Calculations on cadmium manganese sulfide (CdMnS<sub>2</sub>) [Cm, No. 8] with PBEsol yield a frequency of the lowest Γ-point optical mode (negative values denote imaginary frequencies) of 45.34 cm^-1.
With LDA, we obtain for a sheet of SnSe (+0.75% biaxial strain in its plane) a frequency of the lowest Γ-point optical mode (negative values denote imaginary frequencies) of 41.20 cm^-1.
Calculations on HfZrSe4 [P-4m2] (at 1 GPa) with PBEsol yield a frequency of the lowest Γ-point optical mode (negative values denote imaginary frequencies) of -44.94 cm^-1.
With SevenNet-l3i5 (machine-learned potential), we obtain for barium strontium hafnium oxide (Ba<sub>2</sub>SrHf<sub>3</sub>O<sub>9</sub>) [P-3m1, No. 164] a frequency of the lowest Γ-point optical mode (negative values denote imaginary frequencies) of -45.22 cm^-1.